Simulation summary

According to r²SCAN, the (110) surface of Mn2FeNi in P4/mmm (8.0 Å film) (remark: doubtful: it includes the strain energy of another functional's geometry) has a surface energy per unit area of 2.5 J/m².
At the PBE level, the Mo(001) surface in #229 (12.6-Å-thick slab) shows a surface energy per unit area of 3.2 J/m². When Mo (bcc, Im-3m) is measured, the mean surface energy is 2.2 J/m².
According to PBEsol, the PtCu4(10-11) surface in #166 (9.1-Å-thick slab) has a surface energy per unit area of 1.9 J/m².
According to LAK, the BaNCSCl(010) surface in #11 (4.6-Å-thick slab) (remark: doubtful: it includes the strain energy of another functional's geometry) has a surface energy per unit area of 0.3 J/m².
According to revPBE, the TiCo2Al2(110) surface in #107 (7.9-Å-thick slab) (remark: doubtful: it includes the strain energy of another functional's geometry) has a surface energy per unit area of 1.9 J/m².
According to BLYP+D3(BJ), the Ga2AlAs3(010) surface in #44 (6.1-Å-thick slab) (remark: doubtful: it includes the strain energy of another functional's geometry) has a surface energy per unit area of 1.0 J/m².
At the r²SCAN level, the LaAu2(10-11) surface in #191 (13.5-Å-thick slab) shows a surface energy per unit area of 0.8 J/m².
According to PET-OMAD-S (machine-learned potential), the (100) facet of insoluble anhydrite (CaSO4) (7.0-Å-thick slab) has a surface energy per unit area of 0.3 J/m².
According to SevenNet-l3i5 (machine-learned potential), the monoclinic Ba2BiTaO6(010) surface (6.0-Å-thick slab) has a surface energy per unit area of 0.4 J/m².
At the RPBE level, the (101) surface of CuO in P42/mmc (7.7 Å film) shows a surface energy per unit area of 0.6 J/m².
At the PBEsol level, the ZrTiO4(100) surface in #12 (10.1-Å-thick slab) shows a surface energy per unit area of 1.2 J/m².
At the SevenNet-0+D3(BJ) (machine-learned potential) level, the Sc4AlN5(100) surface in #12 (4.5-Å-thick slab) shows a surface energy per unit area of 3.7 J/m².
According to LDA, the Ta(110) surface in #229 (7.0-Å-thick slab) (remark: doubtful: it includes the strain energy of another functional's geometry) has a surface energy per unit area of 2.7 J/m². Measurements on Ta (bcc, Im-3m) find a mean surface energy of 2.8 J/m².
According to MACE-MPA-0 (machine-learned potential), the (0001) surface of dhcp Co in P63/mmc (14.1 Å film) has a surface energy per unit area of 2.2 J/m². Experimentally, Co (Fm-3m) has a mean surface energy of 2.282 J/m² (high temperature, near melting point).
At the TPSS level, the Mg3Zn2O5(100) surface in #12 (4.3-Å-thick slab) (remark: doubtful: it includes the strain energy of another functional's geometry) shows a surface energy per unit area of 2.7 J/m².
According to r²SCAN, the Mg2ZnPd(110) surface in #225 (4.6-Å-thick slab) (remark: doubtful: it includes the strain energy of another functional's geometry) has a surface energy per unit area of 1.0 J/m².
According to WC, the TaWGe4(100) surface in #65 (9.4-Å-thick slab) (remark: doubtful: it includes the strain energy of another functional's geometry) has a surface energy per unit area of 2.0 J/m².
According to MEAM (force field), the MoPt2-type VPt2(001) surface (8.4-Å-thick slab) has a surface energy per unit area of 2.9 J/m².
According to MACE-MPA-0 (machine-learned potential), the In(001) surface in #139 (11.6-Å-thick slab) (remark: doubtful) has a surface energy per unit area of 0.4 J/m². Experimentally, In (I4/mmm) has a mean surface energy of 0.63 J/m² (generally measured just below the melting point).
According to PET-OMAD-S (machine-learned potential), the GaAl5(100) surface in #12 (18.1-Å-thick slab) has a surface energy per unit area of 1.1 J/m².
According to PBEsol, the AlGaN2(11-20) surface in #156 (6.3-Å-thick slab) has a surface energy per unit area of 2.1 J/m².
At the RPBE level, the LiGaTe2(11-20) surface in #160 (4.3-Å-thick slab) (remark: doubtful: it includes the strain energy of another functional's geometry) shows a surface energy per unit area of 0.1 J/m².
According to PBE, the W2FeB2(100) surface in #71 (7.9-Å-thick slab) has a surface energy per unit area of 3.8 J/m².
According to TPSS, the (11-20) surface of TiSi3C4 in P3m1 (7.8 Å film) (remark: doubtful: it includes the strain energy of another functional's geometry) has a surface energy per unit area of 2.2 J/m².
According to WC, the Co2NiSi6(100) surface in #139 (3.8-Å-thick slab) (remark: doubtful: it includes the strain energy of another functional's geometry) has a surface energy per unit area of 1.8 J/m².
According to PBEsol, the RuNiGe2(110) surface in #123 (6.4-Å-thick slab) has a surface energy per unit area of 1.0 J/m².
At the r²SCAN level, the D023 HfAl3(100) surface (7.9-Å-thick slab) (remark: doubtful: it includes the strain energy of another functional's geometry) shows a surface energy per unit area of 1.8 J/m².
According to r²SCAN, the TiNbGe4(010) surface in #38 (7.4-Å-thick slab) (remark: doubtful: it includes the strain energy of another functional's geometry) has a surface energy per unit area of 1.4 J/m².
According to PBE, the (11-20) surface of InGa2As3 in P3m1 (8.3 Å film) has a surface energy per unit area of 0.5 J/m².
According to MACE-MPA-0 (machine-learned potential), the monoclinic Ga2S3(010) surface in #9 (6.4-Å-thick slab) has a surface energy per unit area of 0.4 J/m².
According to r²SCAN, the tetragonal rutile SnO2(100) surface (7.1-Å-thick slab) (remark: doubtful: it includes the strain energy of another functional's geometry) has a surface energy per unit area of 1.5 J/m².
According to PET-MAD-S 1.6 (machine-learned potential), the WAlBi(100) surface in #107 (3.5-Å-thick slab) (remark: doubtful: the cells may differ in a second way, such as a distortion that only some of them made, so their differences needn't come from the stated change) has a surface energy per unit area of 1.3 J/m².